DFT results

With GW (G₀W₀@r²SCAN), we obtain for monoclinic SiC [P21] a computed band gap of 3.62 eV. As measured, SiC (α, P63mc) has a band gap of 3.02 eV (indirect). With r²SCAN, we obtain for orthorhombic Sr2Mn2O5 [Pbam] a formation energy of -2.64 eV per atom. With r²SCAN, we obtain for O_i in hexagonal LaCuO2 [P63/mmc] a binding energy of one added O atom of 1.13 eV, a volume that one added O atom takes up of 1.9 Å³, a change of the cell's net moment with one O atom added of 2 μB and a size of the change of volume on adding one O atom of 1.9 Å³. Calculations on a hexagonal Ba2Si(10-10) slab [P-62m] with r²SCAN yield a surface energy of 0.45 J/m². With r²SCAN+rVV10, we obtain for tetragonal CsTbTeCl2 [P4/mbm] (remark: 4f moments left out) a net magnetic moment of 0.00 μB per atom. With HSE, we obtain for Ca5(PO4)3Br [P63/m] a computed least direct gap of 6.10 eV, a computed band gap with spin-orbit coupling of 6.08 eV, a density of 3.33 g/cm³ and an energy above competing phases of -12 meV/atom. Experiment gives Ca5(PO4)3Br (P63/m) a density of 3.376 g/cm³ (apatite, X-ray density, from lattice parameters). Calculations on tetragonal TiCu4 [I4/m] with r²SCAN yield a volume of 12.4 Å³ per atom. With r²SCAN+rVV10, we obtain for hexagonal LiCoP [P-62m] (face: (0 0 1)) a share of the equilibrium shape on {0001} of 1 %. Calculations on monoclinic YSc5N6 [C2/m] with the study of doping limits (r²SCAN, against HSE06's band edges) yield a n-type doping limit below the conduction-band bottom of -2.23 eV and a p-type doping limit above the valence-band top of -0.06 eV. With r²SCAN+rVV10, we obtain for a monoclinic Na2CuVSe4(20-1) slab [C2] an ionization potential of 4.90 eV. Calculations on orthorhombic LiLu(CN2)2 [Pbcn] with r²SCAN+rVV10 yield a computed band gap of 3.87 eV. With HSE, we obtain for Bi12RhTa2ReO28 [P1] a formation energy of -1.45 eV per atom. Calculations on triclinic Na2Ca6Mn8H3Si15BO45 [P1] with r²SCAN+U yield a net magnetic moment of 0.00 μB per atom. Calculations on rhombohedral Tl2Ca2Te3 [R-3m] with r²SCAN yield a formation energy of -1.24 eV per atom. Calculations on triclinic ordered LiIn0.5Ga0.5SiTeSe3 [P1] with HSE yield a computed least direct gap of 2.79 eV and a computed band gap with spin-orbit coupling of 2.67 eV. With HSE, we obtain for hexagonal Ba2Ca3Sb3 [P63/mcm] a computed least direct gap of 0.51 eV. Calculations on orthorhombic Sr6Mn2TiGe3O18 [Cmmm] with r²SCAN yield a net magnetic moment of 0.00 μB per atom. With r²SCAN, we obtain for hexagonal Mn2MoN3 [P63/mmc] a density of 7.04 g/cm³, an energy above competing phases of 18 meV/atom, a cohesive energy of 5.02 eV/atom and a states at Fermi level of 0.28 per eV per atom. Calculations on the (10-10) surface of Mg3BN3 [P63/mmc] with r²SCAN+rVV10 yield a surface energy of 1.21 J/m². Calculations on trigonal Tm2MgCS2 [P-3m1] (against: TiO2) with G₀W₀@r²SCAN (remark: 4f levels left out) yield a computed band gap by G0W0 of 1.36 eV. Calculations on rhombohedral ordered WTe0.5Se1.5 [R3m] with the study of doping limits (r²SCAN+rVV10, against HSE06's band edges) yield a p-type doping limit above the valence-band top of -1.19 eV and a n-type doping limit below the conduction-band bottom of -0.88 eV. With r²SCAN, we obtain for KTlMgSnO4 [R3c] a formation energy of -1.80 eV per atom. Calculations on KBa3Sr4Ir4Ta4O24 [P-43m] with r²SCAN yield a cohesive energy of 6.16 eV/atom and a states at Fermi level of 0.335 per eV per atom. With HSE, we obtain for RbSrCaNF2 [P3m1] a computed least direct gap of 2.30 eV and a computed band gap with spin-orbit coupling of 2.24 eV.